MACE-MPA-0 (machine-learned potential) predicts that Co2PtNi9 [P4/mmm] has an E_form of -0.02 eV/atom.

DFT (PBEsol) predicts that NbMoTi2O8 [C222] has a magnetic moment per atom of 0.21 μ_B/atom.

SCAN predicts that Hf4AlC2As [P-6m2] (in the Hf4SnC2As lattice) has a 589 nm reflectivity of 45.73 %, a refractive index at 589 nm of 3.114, an imaginary refractive index (589 nm) of 2.455, a refractive index at 193 nm of 2.002 and an imaginary refractive index (193 nm) of 1.981.

r²SCAN+rVV10 gives BaMgO2 [P4/mmm] an E_form of -2.25 eV/atom.

CAM-B3LYP gives In2Ga4SeS5 [Cm] a calculated energy gap of 4.64 eV.

HSE06 hybrid DFT predicts that NbSTe [F-43m] (in the PtSTe lattice) has a calculated energy gap of 0.00 eV.

DFT (PBEsol) gives SrPtP6 [C2/m] a volume of 20.8 Å3/atom.

TM predicts that MgB2GeO6 [R-3] has a calculated direct band gap of 4.778 eV.